free-standing (001) slab of polar orthorhombic (Pca21) HfO2 with 6 cation layers, polar axis: c, cell area: 26 Å², H2O uptake: 1 per face per cell, face labels: as-cut polarization by r2SCAN on r2SCAN+rVV10 geometries (remark: not checked against measurements; the film left that phase as it relaxed, and what it became depends on the search; sensitive to the arrangement of H) -> E_vac at the face with positive polarisation charge referenced to E_vac at the face with negative polarisation charge -0.47 eV
free-standing (101) slab of polar orthorhombic (Pca21) Hf0.5Zr0.5O2 with 8 cation layers, polar axis c, Hf and Zr in alternate planes, with 1 × (O replaced by N on the positive face and H⁺ added on the negative face) per 37 Å² cell by r2SCAN on r2SCAN+rVV10 geometries (remark: not checked against measurements; sensitive to the arrangement of H) -> E_vac at the face with positive polarisation charge referenced to E_vac at the face with negative polarisation charge 0.76 eV